Th-Cu-Sn compound ThCuSn in P6$_{3}$/mmc by DFT (r2SCAN) => modulus of elasticity in shear 44 GPa, Young's modulus E 114 GPa
Sr-Ir-In compound SrIr$_{2}$In$_{3}$ in P6/mmm, no spin by DFT (r2SCAN) => E$_{f}$ -0.4 eV atom⁻¹
CoIrO$_{4}$ (cobalt iridium oxide) in P-42$_{1}$m by DFT (PBE) => largest local moment 0.09 μB, μ_0M_s 0.03 T, abs(P(E$_{F}$)) 1 %, lowest energy among non-FM spin configurations, referenced to FM 0.0 meV per magnetic atom
CrReRuP in I-4, no spin by DFT (r2SCAN) => mass per unit volume 12.13 g/cm³, cohesion energy 5.42 eV atom⁻¹, total density of states (TDOS) at E$_{F}$ 0.746 per eV per atom
Cs2PtAs2 in Cmcm by DFT (r2SCAN) => computed minimum vertical gap between the valence and conduction bands 1.60 eV
K$_{2}$C$_{3}$O$_{7}$ in C2 by DFT (PBEsol) => net spin moment 0.0 μB per atom
Li$_{8}$LaSi$_{4}$ (lithium lanthanum silicide) in I4/mmm by DFT (PBE) => computed bandgap 0.0 eV
FeMo$_{2}$O$_{7}$ (iron molybdenum oxide) in C2/c by r²SCAN+U => computed bandgap 1.7 eV
Co$_{2}$Ag$_{15}$O$_{3}$ (cobalt silver oxide) in P-3m1 by a learned potential, on a structure that the potential relaxed and DFT didn't => equilibrium volume V$_{0}$ from ML force field relaxation only (no DFT relaxation) 14.76 Å^3/atom, formation energy from a machine-learning potential on its own relaxed structure without DFT relaxation -0.276 eV atom⁻¹, energy relative to competing phases from a machine-learning potential, on a geometry optimized with the potential but not with DFT 67 meV per atom
MgCd3B4O10 in P1 by DFT (r2SCAN) => net spin moment 0.0 μB per atom
FeSbSe in Pmn2$_{1}$ by DFT (r2SCAN) => net spin moment 0.0 μB per atom
Cu2TcO4Cl3 in P21 by DFT (r2SCAN) => net spin moment 0.0 μB per atom
Sc-Co-Ga compound ScCoGa$_{5}$ in P4/mmm by DFT (PBE) => E$_{f}$ -0.4 eV atom⁻¹
SnBa$_{2}$Sb$_{2}$S$_{6}$ in P-3 by hybrid DFT (HSE06) => computed bandgap 2.4 eV
Sr$_{2}$Hg$_{2}$FeO$_{5}$ (strontium mercury iron oxide) in R-3m by r²SCAN+U => net spin moment 0.0 μB per atom
MgAl$_{2}$O$_{7}$B$_{2}$ in R-3c by hybrid DFT (HSE06) => decomposition energy (negative if stable) 21 meV per atom